Simulation summary

r2SCAN predicts that Ca2Pd3Ge4Si (P-4m2, no. 115) has a ΔEf of -0.57 eV atom⁻¹.
r2SCAN predicts that YZrRh2 (P4/mmm, no. 123) has a maximum ρλ over the transport axes of 10.9 ×10⁻¹⁶ Ω m².
r2SCAN gives IrPt2Ag (R-3m, no. 166) an average partial charge on iridium by Bader partitioning of 0.11 e, an average partial charge on platinum by Bader partitioning of -0.15 e and an average partial charge on silver by Bader partitioning of 0.18 e.
r2SCAN predicts that LaRh2Sb (Pnma) has an unscreened intraband plasma energy of 2.64 eV, a smallest principal Drude plasma energy ħω_p of 1.78 eV, a position of the lowest plasmon resonance of 12.49 eV, an absorptance averaged over the solar spectrum in the opaque limit of 47 %, a visible transmittance T_vis at a film thickness of 10 nm of 25 % and a bandwidth of hyperbolic dispersion of 0.00 eV.
r2SCAN+rVV10 predicts that Fr2RbAlCl6 (Fm-3m) has a Vzz(Fr) of 0.00 ×10²¹ V/m², a Vzz(Rb) of 0.00 ×10²¹ V/m², a Vzz(Al) of 0.00 ×10²¹ V/m², a Vzz(Cl) of 9.82 ×10²¹ V/m², a quadrupole asymmetry parameter for chlorine of 0.00 and a Cl quadrupolar coupling magnitude of 19.4 MHz.
r2SCAN predicts that NiAl3 (P42/n) has a C_abs/V of a small sphere in water (400–700 nm) of 11 μm²/μm³ and a C_abs/V of a small sphere in water (700–1350 nm) of 2.9 μm²/μm³.
r2SCAN+U+rVV10 predicts that Ag3WBr2Cl6 (C2/m, no. 12) has an atomic volume of 24.7 A^3/atom.
r2SCAN+U predicts that cryolite-type Na3TiF6 has a width of the fully spin-polarized energy window below the VBM of 4.68 eV and a fully spin-polarised energy range at the bottom of the conduction band of 0.66 eV.
r2SCAN gives Ce2CuIn8 (P4/mmm, no. 123) a maximum spin moment within an atomic sphere of 0.97 Bohr magnetons.
r2SCAN gives Mg4Rh5Ga (P4/mmm) an atomic volume of 14.5 A^3/atom.
r2SCAN+rVV10 predicts that C12H14CoN4O6 (P-1) has a me* of 1.70 m₀.
r2SCAN gives Ir2ZnIn2 (C2/c) an electron occupation of the 5p subshell per indium atom of 2.1 and an occupied In 5p band center relative to the Fermi level of -3.89 eV.
r2SCAN+rVV10 predicts that RbNaTl2Cl8 (I-4) has a calculated E_gap of 2.60 eV.
r2SCAN+rVV10 gives C6H15NO4 (C2, no. 5) an electron occupation of the 2p subshell per carbon atom of 2.8, a DOS-weighted average of E − E_VBM over occupied C 2p states of -4.20 eV, an electron occupation of the 1s subshell per hydrogen atom of 0.6, a DOS-weighted average of E − E_VBM over occupied H 1s states of -4.88 eV, an electron occupation of the 2p subshell per oxygen atom of 4.6 and a DOS-weighted average of E − E_VBM over occupied O 2p states of -3.19 eV.
r2SCAN+rVV10 gives TlCu2Br8 (P-1) a total magnetic moment per atom of 0.00 μB per atom.
r2SCAN+rVV10 predicts that Li2InAlTe4 (I-4, no. 82) has a me* (∥ ab) of 0.58 m₀ and an electron effective mass along [001] of 0.56 m₀.
r2SCAN gives Ti2TaW (Imma, no. 74) a minimum Ta–W interatomic distance of 2.74 angstrom, a minimum Ti–W interatomic distance of 2.77 angstrom and a minimum Ti–Ta interatomic distance of 2.79 angstrom.
r2SCAN predicts that ScCu9Sn2 (R-3m, no. 166) has a C_abs/V of a small sphere in water (400–700 nm) of 15 μm²/μm³ and a C_abs/V of a small sphere in water (700–1350 nm) of 3.0 μm²/μm³.
r2SCAN predicts that Zr5Co2Pd (I4/mcm, no. 140) has a Vzz(Co) of -2.74 ×10²¹ V/m², a quadrupole asymmetry parameter for cobalt of 0.99, a Co quadrupolar coupling magnitude of 27.9 MHz, a highest zero-field quadrupole resonance frequency of the Co nuclei of 5.35 MHz, a Vzz(Pd) of 7.34 ×10²¹ V/m² and a quadrupole asymmetry parameter for palladium of 0.01.
HSE06 gives Ca2InF7 (P21/c) a calculated E_gap of 7.57 eV.
r2SCAN gives Y2Pd3Ga4 (Cmce, no. 64) an electron occupation of the 4d subshell per yttrium atom of 2.1, an occupied Y 4d band center relative to the Fermi level of -2.37 eV, an electron occupation of the 4d subshell per palladium atom of 9.2, an occupied Pd 4d band center relative to the Fermi level of -3.59 eV, an electron occupation of the 4s subshell per gallium atom of 1.1 and an occupied Ga 4s band center relative to the Fermi level of -6.58 eV.
r2SCAN predicts that Hf4CuGa (P4/mcc, no. 124) has an interband part of Im ε(ω) at a photon energy of 3 eV of 11 and an interband part of Im ε(ω) at a photon energy of 5 eV of 7.8.
r2SCAN+rVV10 shifted to the HSE06 gap predicts that CuAuBr4 (C2/c, no. 15) has a calculated absorption onset energy minus bandgap of 0.20 eV, a direct absorption onset at α = 10 μm⁻¹ of 1.18 eV, an absorption coefficient at 589 nm from direct transitions of 17 per μm and an ideal PCE at 0.5 μm absorber thickness (direct transitions only) of 22.9 %.
r2SCAN gives the 155Gd Mössbauer spectrum of GdOS (Cmce) a gadolinium isomer shift δIS (rel. to source in SmPd3 matrix) of 0.54 mm/s, a nuclear quadrupole coupling constant of gadolinium of 5.27 mm/s, a Vzz(Gd) of 12.0 ×10²¹ V/m² and a quadrupole asymmetry parameter for gadolinium of 0.54.